DFT results

Q: What does r2SCAN meta-GGA give for SrPdAuAl2 (P4/nmm)?
A: The absorption of a small sphere in water (400 to 700 nm) is 26 μm²/μm³ and the absorption of a small sphere in water (700 to 1350 nm) is 5.1 μm²/μm³.

Task: estimate the r2SCAN meta-GGA result for Sc2RuAl3 (R-3m).
Answer: absorption of a small sphere in water (400 to 700 nm) 19 μm²/μm³ and absorption of a small sphere in water (700 to 1350 nm) 6.2 μm²/μm³

Q: What does r2SCAN meta-GGA give for Mg8PdIn2 (Immm)?
A: The absorption of a small sphere in water (400 to 700 nm) is 8.9 μm²/μm³ and the absorption of a small sphere in water (700 to 1350 nm) is 3.5 μm²/μm³.

Q: What does r2SCAN meta-GGA give for Y2RhZn16 (R3m)?
A: The absorption of a small sphere in water (400 to 700 nm) is 14 μm²/μm³ and the absorption of a small sphere in water (700 to 1350 nm) is 4.3 μm²/μm³.

Task: estimate the r2SCAN meta-GGA result for eta-Ti3N2 (R-3m).
Answer: absorption of a small sphere in water (400 to 700 nm) 19 μm²/μm³ and absorption of a small sphere in water (700 to 1350 nm) 4.5 μm²/μm³

Task: estimate the r2SCAN meta-GGA result for TaPd5Ag2 (I4/mmm).
Answer: absorption of a small sphere in water (400 to 700 nm) 9.9 μm²/μm³ and absorption of a small sphere in water (700 to 1350 nm) 3.3 μm²/μm³

Task: estimate the r2SCAN meta-GGA result for Ca2Pt2Ag (C2/c).
Answer: absorption of a small sphere in water (400 to 700 nm) 19 μm²/μm³ and absorption of a small sphere in water (700 to 1350 nm) 8.4 μm²/μm³

Task: estimate the r2SCAN meta-GGA result for Nb5AlSb2 (I4/mcm).
Answer: absorption of a small sphere in water (400 to 700 nm) 13 μm²/μm³ and absorption of a small sphere in water (700 to 1350 nm) 4.3 μm²/μm³